Formula & System & Theory & Remark & Result \\
\hline
amorphous InGaZnO4 of low density (5.24 g/cm³) & Zn atom (neighbours O at 1.93, 1.96, 1.96 and 2.11 Å; nearest metal Ga at 2.93 Å), defect-free, quenched sample 8 & r²SCAN & not checked against measurements; a learned potential made the glass & initial-state Zn 1s binding-energy shift (relative to its element's mean in the defect-free film) -0.09 eV \\
amorphous indium gallium zinc oxide with an atomic ratio of In:Ga:Zn = 1:3:6 & Zn atom (bonded to 4 O; 2.97 Å from the defect) at interstitial H (charge -1; as H on metal; nearest metals Zn at 1.6 Å, Zn at 1.7 Å, Zn at 2.7 Å, Zn at 3.0 Å and Zn at 3.0 Å) & r²SCAN & not checked against measurements; a learned potential made the glass; usually not the lowest form at this charge; without the cell's charged background, about 0.2 eV higher per unit of positive charge; with the core hole its sign may differ & initial-state Zn 1s binding-energy shift (relative to its element's mean in the defect-free film) 0.37 eV; initial-state Zn 1s binding-energy shift (relative to the same atom without the defect) -0.13 eV \\
In-Zn-O in the amorphous phase (In:Zn at. ratio 1:3) & Zn atom (bonded to 4 O; to 3 O without the defect; 2.35 Å from the defect) at an O vacancy (charge 0; the missing O was bonded to 2 In and 2 Zn; nearest metals In at 1.7 Å, Zn at 2.3 Å, In at 2.5 Å, Zn at 2.6 Å and Zn at 3.1 Å) & r²SCAN & not checked against measurements; a learned potential made the glass; it may ionize in a larger cell; includes a lasting rearrangement of the glass; with the core hole its sign may differ & initial-state Zn 1s binding-energy shift (relative to its element's mean in the defect-free film) 0.57 eV; initial-state Zn 1s binding-energy shift (relative to the same atom without the defect) -0.64 eV \\
amorphous In-Ga-Zn oxide (In:Ga:Zn = 1:3:2) & Zn atom (bonded to 4 O; 3.35 Å from the defect) at an O vacancy holding one H (charge +1; as H on metal; the missing O was bonded to 3 Ga; nearest metals Ga at 1.7 Å, Ga at 1.9 Å, Ga at 2.0 Å, Zn at 3.5 Å and Zn at 3.5 Å) & r²SCAN & not checked against measurements; a learned potential made the glass; without the cell's charged background, about 0.2 eV higher per unit of positive charge; with the core hole its sign may differ & initial-state Zn 1s binding-energy shift (relative to its element's mean in the defect-free film) -0.13 eV; initial-state Zn 1s binding-energy shift (relative to the same atom without the defect) 0.11 eV \\
amorphous Ga-Zn oxide (Ga:Zn = 1:1) & Zn atom (bonded to 5 O; 3.44 Å from the defect) at interstitial H (charge -1; as H on metal; nearest metals Zn at 1.6 Å, Ga at 2.6 Å, Zn at 2.6 Å, Zn at 3.0 Å and Ga at 3.1 Å) & r²SCAN & not checked against measurements; a learned potential made the glass; usually not the lowest form at this charge; without the cell's charged background, about 0.2 eV higher per unit of positive charge; with the core hole its sign may differ & initial-state Zn 1s binding-energy shift (relative to its element's mean in the defect-free film) -0.03 eV; initial-state Zn 1s binding-energy shift (relative to the same atom without the defect) 0.02 eV \\
amorphous indium gallium zinc oxide with an atomic ratio of In:Ga:Zn = 1:2:1 & Zn atom (bonded to 4 O; 2.35 Å from the defect) at interstitial H (charge -1; as a hydroxyl; nearest metals Zn at 2.3 Å, Zn at 2.4 Å, Ga at 2.5 Å, In at 2.7 Å and In at 3.0 Å) & r²SCAN & not checked against measurements; a learned potential made the glass; metals trap two of the electrons, and in HSE06 such forms are almost never as stable as charge +1; without the cell's charged background, about 0.2 eV higher per unit of positive charge; with the core hole its sign may differ & initial-state Zn 1s binding-energy shift (relative to its element's mean in the defect-free film) 0.07 eV; initial-state Zn 1s binding-energy shift (relative to the same atom without the defect) 0.07 eV \\
amorphous In-Ga-Zn oxide (In:Ga:Zn = 3:1:2) & Zn atom (bonded to 4 O; 2.88 Å from the defect) at an O vacancy holding two H (charge +2; as one H on metal and a hydroxyl; the missing O was bonded to 4 In; nearest metals In at 2.0 Å, In at 2.2 Å, In at 2.3 Å, In at 2.5 Å and Ga at 3.5 Å) & r²SCAN & not checked against measurements; a learned potential made the glass; includes a lasting rearrangement of the glass; without the cell's charged background, about 0.2 eV higher per unit of positive charge; with the core hole its sign may differ & initial-state Zn 1s binding-energy shift (relative to its element's mean in the defect-free film) 0.70 eV; initial-state Zn 1s binding-energy shift (relative to the same atom without the defect) 0.06 eV \\